Calculated properties

rhombohedral BaCu4P2 (No. 166), substitutional Zn impurity at the Cu site (6-fold site), 1 in 16 | r2SCAN+SOC | density of states within about 0.4 eV of the Fermi level 0.227 states/eV per atom
trigonal Ta3TiC2Sn2 (No. 156), neutral N at an interstitial site, 32-atom cell | r2SCAN | density of states within about 0.4 eV of the Fermi level 0.444 states/eV per atom